DFT results

| Formula | Case | Method | Result |
|---|---|---|---|
| isolated neutral S–Ca atom pair | positive sign corresponds to δ+ on Ca, lowest electronic state obtained | scalar-relativistic r2SCAN | dipole moment (0.45 Å apart) 4.83 D; dipole moment (0.5 Å apart) 4.99 D; dipole moment (0.6 Å apart) 4.61 D; dipole moment (0.7 Å apart) 1.87 D; dipole moment (0.8 Å apart) 2.07 D; dipole moment (0.9 Å apart) 1.80 D |
| gaseous InCl2(NH2) | name: amidodichloroindium | ωB97M-V without VV10//ωB97X-D3(BJ) | dipole moment 2.75 D |
| gaseous Si(CH2)(CH3)(N(CH3)2)2 | - | ωB97X-D3(BJ) | dipole moment 0.15 D |
| gaseous Cd(OH) | - | PBE0-D3(BJ) | dipole moment 2.41 D; HOMO energy -6.12 eV; theoretical HOMO-LUMO gap 2.84 eV; zero-point energy 30.5 kJ/mol; standard entropy at 298 K 261 J/(mol K); harmonic wavenumber of the strongest infrared band 485 cm-1 |
| gaseous RhH(OH)Cl(CO) | - | ωB97X-D3(BJ) | dipole moment 3.00 D |
| gaseous [ZnEt2]2 | - | PBE0-D3(BJ) | dipole moment 0.22 D; HOMO energy -6.61 eV; theoretical HOMO-LUMO gap 6.06 eV; zero-point energy 678.7 kJ/mol; standard entropy at 298 K 575 J/(mol K); harmonic wavenumber of the strongest infrared band 3021 cm-1 |
| gaseous IrF | name: iridium monofluoride | ωB97M-V without VV10//ωB97X-D3(BJ) | dipole moment 3.60 D |
| gaseous RhClF5 | - | ωB97X-D3(BJ) | dipole moment 4.45 D |
| isolated neutral Cl–Sb atom pair | positive sign corresponds to δ+ on Sb, lowest electronic state obtained | scalar-relativistic r2SCAN | dipole moment (1.2 Å apart) -2.46 D; dipole moment (1.3 Å apart) -2.63 D; dipole moment (1.4 Å apart) -2.57 D; dipole moment (1.5 Å apart) -2.34 D; dipole moment (1.6 Å apart) -1.98 D; dipole moment (1.8 Å apart) -1.06 D |
| gaseous [Be(NMe2)2]2 | - | PBE0-D3(BJ) | dipole moment 0.01 D; HOMO energy -5.61 eV; theoretical HOMO-LUMO gap 5.30 eV; zero-point energy 883.5 kJ/mol; standard entropy at 298 K 570 J/(mol K); harmonic wavenumber of the strongest infrared band 2955 cm-1 |
| isolated neutral N–Lu atom pair | positive sign corresponds to δ+ on Lu, lowest electronic state obtained | scalar-relativistic r2SCAN | dipole moment (1.1 Å apart) 1.36 D; dipole moment (1.2 Å apart) 1.91 D; dipole moment (1.3 Å apart) 0.97 D; dipole moment (1.4 Å apart) 1.92 D; dipole moment (1.5 Å apart) 3.76 D; dipole moment (1.6 Å apart) 3.88 D |
| isolated neutral Se–Kr atom pair | positive sign corresponds to δ+ on Kr, lowest electronic state obtained | scalar-relativistic r2SCAN | dipole moment (0.7 Å apart) 1.58 D; dipole moment (0.8 Å apart) 1.76 D; dipole moment (0.9 Å apart) 1.92 D; dipole moment (1 Å apart) 2.07 D; dipole moment (1.1 Å apart) 2.23 D; dipole moment (1.2 Å apart) 2.41 D |
| gaseous SiH2I2 | - | PBE0-D3(BJ) | dipole moment 0.81 D; HOMO energy -7.76 eV; theoretical HOMO-LUMO gap 6.26 eV; zero-point energy 49.0 kJ/mol; standard entropy at 298 K 326 J/(mol K) |
| gaseous Hf(C5Me5)(BH4)3 | from the crystal with space group P-1, 2 formula units per primitive cell, hypothetical packing copied from the Zr analogue | rev-vdW-DF2 | dipole moment 5.21 D; mean Hf-C bond length 2.505 Å; mean Hf-B bond length 2.329 Å |
| gaseous SeMe(CF3) | name: methyl(trifluoromethyl)selenium | ωB97M-V without VV10//ωB97X-D3(BJ) | dipole moment 2.34 D |
| gaseous Hf(NH2)(NMe2)2 | name: amidobis(dimethylamido)hafnium | ωB97M-V without VV10//ωB97X-D3(BJ) | dipole moment 0.08 D |
| an isolated pair of neutral Nb and La atoms | lowest electronic state found, positive if the La end is positive | scalar-relativistic r2SCAN | dipole moment (0.8 Å apart) 2.54 D; dipole moment (0.9 Å apart) 3.98 D; dipole moment (1 Å apart) 4.31 D; dipole moment (1.1 Å apart) 3.13 D; dipole moment (1.2 Å apart) 1.32 D; dipole moment (1.3 Å apart) 0.89 D |
| isolated neutral Ni–Y atom pair | positive sign corresponds to δ+ on Y, lowest electronic state obtained | scalar-relativistic r2SCAN | dipole moment (0.25 Å apart) 1.83 D; dipole moment (0.3 Å apart) 5.76 D; dipole moment (0.35 Å apart) 5.11 D; dipole moment (0.4 Å apart) 3.49 D; dipole moment (0.45 Å apart) 2.18 D; dipole moment (0.5 Å apart) 1.56 D |
| gaseous Sn(OH) | name: hydroxotin | ωB97M-V without VV10//ωB97X-D3(BJ) | dipole moment 1.61 D |
| gaseous SiCl3(OSiH3) | - | PBE0-D3(BJ) | dipole moment 1.46 D; HOMO energy -9.32 eV; theoretical HOMO-LUMO gap 8.68 eV; zero-point energy 94.1 kJ/mol; standard entropy at 298 K 405 J/(mol K); harmonic wavenumber of the strongest infrared band 1138 cm-1 |
| isolated neutral Fe–Nb atom pair | positive sign corresponds to δ+ on Nb, lowest electronic state obtained | scalar-relativistic r2SCAN | dipole moment (0.6 Å apart) 2.01 D; dipole moment (0.7 Å apart) 0.71 D; dipole moment (0.8 Å apart) 1.26 D; dipole moment (0.9 Å apart) 1.48 D; dipole moment (1 Å apart) 1.50 D; dipole moment (1.1 Å apart) 1.50 D |
| gaseous AlMe2(OSiMe3) | - | PBE0-D3(BJ) | dipole moment 0.51 D; HOMO energy -7.46 eV; theoretical HOMO-LUMO gap 6.97 eV; zero-point energy 489.3 kJ/mol; standard entropy at 298 K 512 J/(mol K); harmonic wavenumber of the strongest infrared band 1079 cm-1 |
| gaseous As(SiH3)Cl2 | - | PBE0-D3(BJ) | dipole moment 2.15 D; HOMO energy -7.45 eV; theoretical HOMO-LUMO gap 5.55 eV; zero-point energy 72.5 kJ/mol; standard entropy at 298 K 361 J/(mol K); harmonic wavenumber of the strongest infrared band 851 cm-1 |
| gaseous Mo(PhEt)(CO)3 | name: tricarbonyl(ethylbenzene)molybdenum | ωB97M-V without VV10//ωB97X-D3(BJ) | dipole moment 5.85 D |